Simulation summary

SiO2(101) surface in the α-cristobalite phase with a silanol number of 4.9 OH/nm² (single silanols), etch step (*O)Si(CH3)3 + HCl(g) → *OH + SiCl(CH3)3(g) (HCl breaking the last Si-O back bond), 1.63 nm² surface cell by r²SCAN+rVV10 => highest occupied energy level of the slab relative to vacuum after the reaction step and removal of any gaseous product -8.30 eV, vacuum-referenced energy of the slab's lowest unoccupied state after reaction and desorption of any volatile product -1.59 eV, outward surface dipole change per cell from before to after the step, with any gas-phase product removed -0.21 e Å
Si vacancy near the interface of HfO2/SiO2 on Si0.75Ge0.25(001) strained to Si, 1.7 Å into the Si0.75Ge0.25 from interface 1, the upper (001) face of Si0.75Ge0.25 against SiO2, at a site bonded to 1 Ge + 3 Si by HSE06 (remark: one site in one model) => total spin magnetization in charge state -4 0.00 μ_B, d(Si–Si), shortest across the vacancy in the -4 charge state 3.25 angstrom
Sn on In's site with added H near the interface of amorphous HfO2 on amorphous In3GaZn2O8, 1.5 Å into the amorphous In3GaZn2O8 from interface 1 by HISS (remark: one site in one model; not checked against measurements) => detachment energy of hydrogen as a free atom, with the charge state staying at +1 2.50 eV, hydrogen binding energy (positive when bound, relative to the free atom) for E_F at the top of the valence band of amorphous In3GaZn2O8 5.74 eV, energy required to remove the H atom to a free atom, with the Fermi level at midgap of amorphous In3GaZn2O8 4.15 eV, binding energy with respect to atomic H (positive = exothermic binding) at E_F = E_C of amorphous In3GaZn2O8 2.90 eV
chd adsorbed on Ni(111), chd: 1,3-cyclohexadiene by detailed balance with unit sticking on r²SCAN+rVV10//rev-vdW-DF2 (remark: the same calculation in rev-vdW-DF2 missed its lab check on binding energies) => log10(k_des/s⁻¹) at 200 °C -3.0, log10(k_des/s⁻¹) at 300 °C 0.6, log10(k_des/s⁻¹) at 400 °C 3.1
amorphous InGaZnO_x (In/Ga/Zn molar ratio 10/1/1), O atom (bonded to 5 In; to 4 In without the defect; 3.86 Å from the defect) at interstitial H (charge +1; as a hydroxyl; nearest metals Ga at 2.4 Å, In at 2.6 Å, In at 2.9 Å, In at 3.1 Å and In at 3.3 Å) by r2SCAN (remark: such values missed their lab check; a learned potential made the glass; includes a lasting rearrangement of the glass; the sign means little, as η is near 1) => C_Q (e²qQ/h) of ¹⁷O -1.38 MHz, EFG asymmetry parameter η 0.92
monoclinic HfO2(-111) hydroxylated to 2.3 bridged and 2.3 terminal OH groups/nm², O atom (bonded to P, and to Hf of the surface) of intact adsorbed BuPO3H2, coverage 0.76 × 10¹⁴ cm⁻² by HSE06 ΔSCF on r²SCAN+rVV10 geometries (remark: its lab check passed, but had no case like this; at best metastable, as a reacted form is lower) => E_B(O 1s) (adsorbate-free surface E_vac = 0, calibrated to one experimental line) 536.41 eV, O 1s BE shift from the substrate signal 1.21 eV
gaseous AlH2Cp, 10 Pa in N2 diluent (100 Pa) by unimolecular rate theory on ωB97M-V//PBE0-D3(BJ) (remark: this method missed its lab check on main-group rates) => lg(k_upper / s⁻¹) at 100 °C, one-step unimolecular decomposition, sum over channels -17.9, lg(k_upper / s⁻¹) at 200 °C, one-step unimolecular decomposition, sum over channels -11.4, lg(k_upper / s⁻¹) at 300 °C, one-step unimolecular decomposition, sum over channels -7.1, lg(k_upper / s⁻¹) at 400 °C, one-step unimolecular decomposition, sum over channels -4.1, lower bound on the temperature at which the total one-step unimolecular decomposition rate reaches 0.01 s⁻¹ 495 °C
RuO(EtCp) adsorbed on Ru(10-15) by RPBE//rev-vdW-DF2 (remark: the same calculation in rev-vdW-DF2 missed its lab check) => formation energy relative to Ru(s), CH4(g), H2O(g) and H2(g) 7.40 eV
silicon (100)-(2×1) with a single hydrogen on each dimer atom, after adsorbing 1.7 HCl per square nanometre, 1.18 nm² surface cell by r²SCAN+rVV10 (remark: a rebuilt layer, which a real surface needn't reach) => avg. Bader partial charge, added H on 1 Si -0.67 e, mean H-Si bond length for added H bonded to 1 Si 1.492 angstrom
isolated system of one neutral sodium atom and one neutral rubidium atom, lowest-lying state found, classical elastic scattering, repulsive part of the interaction, vs. relative kinetic energy by scalar-relativistic LDA (remark: not checked against measurements) => transport cross-section σ_tr at E = 100 eV 3.38 Å², transport cross-section σ_tr at E = 300 eV 1.87 Å², transport cross-section σ_tr at E = 1000 eV 0.919 Å², transport cross-section σ_tr at E = 3000 eV 0.414 Å²
gallium zinc oxide (amorphous, 1 Ga per 5 Zn), Zn atom (bonded to 4 O; 3.90 Å from the defect) at an O vacancy holding one H (charge -1; as H on metal; the missing O was bonded to 4 Zn; nearest metals Zn at 1.7 Å, Zn at 2.1 Å, Zn at 2.2 Å, Zn at 2.7 Å and Ga at 3.1 Å) by LAK on r²SCAN geometries (remark: such values missed their lab check; a learned potential made the glass; it may ionize in a larger cell; metals trap two of the electrons, and in HSE06 such forms are almost never as stable as charge +1) => C_Q (e²qQ/h) of ⁶⁷Zn -15.1 MHz
substitutional H on an O site in amorphous gallium zinc oxide (Ga/Zn = 5/1), charge state -1, H bonded to Ga (1.61 Å), closest O 2.50 Å away from H by r2SCAN (remark: a learned potential made the glass; this method's wavenumbers just missed their lab check) => top harmonic frequency among the H vibrations 1701 cm-1, net charge on H by Bader partitioning -0.46 e